First-principles data

## InGaZnO4 (amorphous, quench rate = 270 K/ps), O atom (bonded to 1 In, 1 Ga and 2 Zn; 3.57 Å from the defect) at an O vacancy (charge +2; the missing O was bonded to 1 In, 1 Ga and 2 Zn; nearest metals Zn at 1.6 Å, In at 2.3 Å, Zn at 2.3 Å, Ga at 2.7 Å and In at 3.4 Å)
LAK on r²SCAN geometries results
remark: such values missed their lab check; a learned potential made the glass
¹⁷O quadrupole coupling C_Q (eQV_zz/h): 3.34 MHz